Computed values

vdW-DF3-opt1 predicts that rhombohedral cesium potassium indium chloride (CsK<sub>2</sub>InCl<sub>6</sub>) (space group R-3, rhombohedral) has a formation energy from the elements of -1.8 eV per atom.
r²SCAN predicts that monoclinic Y-Co-Al compound Y<sub>2</sub>CoAl<sub>3</sub> (space group Cm, monoclinic) has a formation energy from the elements of -0.4 eV per atom.
PBEsol predicts that tetragonal Y<sub>4</sub>CS<sub>3</sub> (space group I4/mmm, tetragonal) has a formation energy from the elements of -1.8 eV per atom.
PBEsol predicts that MgGa2Se4 (space group P-42m) has a formation energy from the elements of -0.7 eV per atom.
rev-vdW-DF2 gives triclinic Hf<sub>2</sub>SnSTe<sub>3</sub>Se<sub>2</sub> (space group P1, triclinic) (remark: doubtful: it includes the strain energy of another functional's geometry) a formation energy from the elements of -0.8 eV per atom.
optB88-vdW gives SnPb3C2Ge2 (space group Pmm2) (remark: doubtful: it includes the strain energy of another functional's geometry) a formation energy from the elements of 0.9 eV per atom.
PET-OMAD-S (machine-learned potential) predicts that YSc2AlN4 (space group R3m) has a formation energy from the elements of -1.8 eV per atom.
LDA gives orthorhombic barium cadmium aluminum silicide (BaCdAl<sub>2</sub>Si) (space group Imm2, orthorhombic) (remark: doubtful: it includes the strain energy of another functional's geometry) a formation energy from the elements of -0.3 eV per atom.
r²SCAN predicts that Ga2AlNAs2 (space group P3m1) has a formation energy from the elements of -0.3 eV per atom.
vdW-DF-cx predicts that tetragonal Nb-Mo-Ru compound Nb<sub>2</sub>MoRu (space group P4/mmm, tetragonal) has a formation energy from the elements of -0.2 eV per atom.
HSE06 gives Ta3WCN3 (space group Pm) (remark: doubtful: it includes the strain energy of another functional's geometry) a formation energy from the elements of -1.0 eV per atom.
PBEsol gives ZnSiN2 (space group I-42d) a formation energy from the elements of -0.9 eV per atom.
PET-OMat-S (machine-learned potential) gives ScAlN2 (space group P2/m) a formation energy from the elements of -1.5 eV per atom.
r²SCAN gives tetragonal hafnium zirconium silicide (HfZrSi) (space group P4/nmm, tetragonal) a formation energy from the elements of -0.6 eV per atom.
HSE06 predicts that orthorhombic niobium silicide (NbSi) (space group Cmcm, orthorhombic) (remark: doubtful: it includes the strain energy of another functional's geometry) has a formation energy from the elements of -0.7 eV per atom.
PET-OMat-S (machine-learned potential) gives hexagonal tin cobalt germanide (SnCo<sub>3</sub>Ge<sub>2</sub>) (space group P6/mmm, hexagonal) a formation energy from the elements of -0.2 eV per atom.
PBEsol gives tetragonal Hf<sub>2</sub>As<sub>3</sub>S (space group P4mm, tetragonal) a formation energy from the elements of -1.0 eV per atom.
r²SCAN+rVV10 predicts that Ba10SbP7 (space group C2) has a formation energy from the elements of -1.3 eV per atom.
PBEsol predicts that La3YS8 (space group P1) has a formation energy from the elements of -1.9 eV per atom.
PET-OMAD-S (machine-learned potential) predicts that trigonal SnSi<sub>5</sub>C<sub>6</sub> (space group P3m1, trigonal) has a formation energy from the elements of 0.0 eV per atom.
r²SCAN+D3(BJ) gives Cd6HfO8 (space group Fm-3m) a formation energy from the elements of -1.7 eV per atom.
LDA predicts that tetragonal cadmium beryllium selenide (CdBeSe<sub>2</sub>) (space group I-42d, tetragonal) has a formation energy from the elements of -0.7 eV per atom.
RPA@r²SCAN gives cubic Hf-Zr-Zn compound HfZrZn<sub>2</sub> (space group Fm-3m, cubic) a formation energy from the elements of -0.2 eV per atom.
LDA predicts that monoclinic TlInCl<sub>2</sub>F<sub>4</sub> (space group C2/m, monoclinic) (remark: doubtful: it includes the strain energy of another functional's geometry) has a formation energy from the elements of -1.9 eV per atom.